{"formula": "Sm3AgSnS7", "sg": "P63, No. 173", "xc": "r2SCAN meta-GGA", "mass density [g/cm³]": 5.55, "E_hull (compound itself excluded from the hull) [meV per atom]": 5}
{"formula": "LiMgVO4", "sg": "Imma, No. 74", "case": "spin-paired calculation", "xc": "r2SCAN meta-GGA", "mass density [g/cm³]": 3.48, "cohesive energy of the solid [eV per atom]": 5.49}
{"formula": "SrTb2MgO5", "sg": "Immm, No. 71", "xc": "r2SCAN meta-GGA", "mass density [g/cm³]": 7.02, "E_hull (compound itself excluded from the hull) [meV per atom]": 58}
{"formula": "NaAuO2", "sg": "Cmcm", "xc": "r2SCAN meta-GGA", "mass density [g/cm³]": 7.13, "E_hull (compound itself excluded from the hull) [meV per atom]": 51, "cohesive energy of the solid [eV per atom]": 3.40}
{"formula": "BaPb3Ti4O12", "sg": "I4mm, No. 107", "xc": "HSE06 hybrid DFT", "mass density [g/cm³]": 6.93, "E_hull (compound itself excluded from the hull) [meV per atom]": 10}
{"formula": "RbTlO(CO3)", "sg": "P-6, No. 174", "xc": "r2SCAN meta-GGA", "mass density [g/cm³]": 5.72, "cohesive energy of the solid [eV per atom]": 4.49}
{"formula": "Zn(OH)2", "sg": "P-3m1", "xc": "r²SCAN+rVV10", "mass density [g/cm³]": 4.18, "E_hull (compound itself excluded from the hull) [meV per atom]": 17, "cohesive energy of the solid [eV per atom]": 3.70, "observed": "density 4 g/cm³ (CdI2 type (C6), high-pressure form, powder, synthesised above 120 kbar at 400 C)"}
{"formula": "NaLi4La3", "sg": "P4/mmm, No. 123", "xc": "r2SCAN meta-GGA", "mass density [g/cm³]": 3.35, "cohesive energy of the solid [eV per atom]": 2.36, "density of states at the Fermi level [per eV per atom]": 0.859}
{"formula": "HfTc2Si", "sg": "Fm-3m, No. 225", "xc": "r2SCAN meta-GGA", "mass density [g/cm³]": 11.24, "E_hull (compound itself excluded from the hull) [meV per atom]": 277, "density of states at the Fermi level [per eV per atom]": 1.00}
{"formula": "OsTeS", "sg": "P213, No. 198", "xc": "r2SCAN meta-GGA", "mass density [g/cm³]": 10.46, "E_hull (compound itself excluded from the hull) [meV per atom]": 90, "cohesive energy of the solid [eV per atom]": 4.68}
{"formula": "cobalt antimony sulfide (CoSbS)", "sg": "P213, No. 198", "xc": "r2SCAN meta-GGA", "mass density [g/cm³]": 7.12, "E_hull (compound itself excluded from the hull) [meV per atom]": 21, "cohesive energy of the solid [eV per atom]": 3.76, "observed": "density 7.08 g/cm³ (ullmannite type, high-pressure modification, 298 K, X-ray density)"}
{"formula": "Na4I3Br", "sg": "Pm-3m, No. 221", "xc": "r²SCAN+rVV10", "mass density [g/cm³]": 3.68, "E_hull (compound itself excluded from the hull) [meV per atom]": 17, "cohesive energy of the solid [eV per atom]": 2.83}